[PET-OMat-S (machine-learned potential)] TiNi3 (space group P21/m, monoclinic): lowest optical phonon frequency at Γ (imaginary shown as negative) = 101.5 1/cm
[HSE] CuIr7 (space group Fm-3m, cubic), biaxial ε∥ = -3%, (001) plane: theoretical VBM–CBM gap = 0.00 eV
[HSE] YbI2 (space group Pnnm, orthorhombic), under +5.4% shear between [001] and [100]: average nearest-neighbor distance ⟨dNN⟩ = 3.097 Å, minimum first-shell coordination distance d_min of I = 3.097 Å, distance from iodine to the furthest atom in its first coordination sphere = 3.153 Å
[GGA-PBEsol] Al5As4Sb (space group R-3m, rhombohedral): ΔEf = -0.19 eV/atom
[r²SCAN] Ni5AgCu4Bi2 (space group Cm, monoclinic): volume = 13.7 Å³ per atom
[GGA-PBEsol] FeCoSi (space group Pnma, orthorhombic), at 2.5 gigapascals: magnetic moment per atom = 0.20 Bohr magnetons per atom
[LDA] Ba2GaSe (space group Cmcm), +1.5% shear strain between [100] and [001]: N(E) within ~0.2 eV of EF = 0.646 states/eV per atom
[GGA-PBEsol] Ca4TiSiO8 (space group Cmmm) (remark: doubtful): me* = 1.09 mₑ